First-principles data

| crystal | space group | case | theory | result | measured |
|---|---|---|---|---|---|
| ordered Ga$_{0.625}$Al$_{0.375}$As | P3m1, no. 156 | - | DFT-HSE06 | calculated energy band gap 1.6 eV | - |
| beta-cristobalite SiO2 | I-42d | +3% uniaxial strain along [100] | DFT-HSE06 | lattice constant c 7.275 Å; theoretical density 2.069 g/cm^3; average nearest-neighbor distance 1.608 Å; minimum first-shell distance around O 1.607 Å; longest center-to-vertex distance in the O coordination polyhedron 1.611 Å | unstrained SiO2 (phase not stated): density 2.6 g/cm³ (298 K); unstrained SiO2 (β-cristobalite, I-42d): a = 5.07, c = 7.17 Å |